Simulation summary

Compound & Symmetry & System & Method & Result \\
\hline
Y3Ru2Ni & P4/mmm & - & r²SCAN & bulk modulus 107 GPa \\
Ba2ScP2 & C2/c & point defect C_P, 1 out of 12 & r²SCAN & substitution energy 3.20 eV \\
B3PAsSb & Cm & point defect P_As[0], 36-atom cell, chemical potentials of the pure elements & PET-OMat-S (machine-learned potential) & defect formation energy -0.68 eV \\
CoC4N2H4Cl2 & - & sheet & HISS & theoretical widest gap near the Fermi level 3.275 eV; theoretical gap between filled and empty levels 3.275 eV; largest spin moment on one atom 2.696 μB \\
Cd3Zn4O7 & Cm & Mn substituting for Zn (site 3 of 4), 1 in 12 & r²SCAN & substitution energy -0.61 eV \\
(11-20)-oriented BaRuPtO6 surface & P312 & 5.3 Å thick film & r2SCAN+rVV10 & ionization energy 6.14 eV \\
(001)-oriented SrOsO3 surface & C2/m & 8.2 Å thick film & GGA-PBEsol & surface energy 0.96 J/m2 \\
CaNb6Sn6 & P6/mmm & Pb substituting for Sn (site 2 of 3), 1 in 18 & r2SCAN+rVV10 & density of states within about 0.4 eV of the Fermi level 0.469 states/eV per atom \\
Ta2Fe3Sn & P63/mmc & neutral Ta-on-Sn antisite, 36-atom cell & HSE & density of states within about 0.4 eV of the Fermi level 0.597 states/eV per atom; spin polarisation near the Fermi level 2.62 %; net spin moment of the cell 51.09 μB; largest spin moment on one atom 3.066 μB \\
(100)-oriented U2Ni2Sn surface & P4/mbm & 6.7 Å thick film & GGA-PBEsol & density of states within about 0.2 eV of the Fermi level 2.112 states/eV per atom; spin polarisation near the Fermi level 42.78 %; largest spin moment on one atom 1.121 μB \\
Mo2Zn & - & (10-10) film, about 12 Å thick ({211} on the underlying cubic axes), with Nb for the outermost Mo & r²SCAN & net moment 0.09 μB/atom \\
HfTaC2 & P4/nmm & (110) surface, 6.8 Å film & GGA-PBEsol & surface energy 1.79 J/m2 \\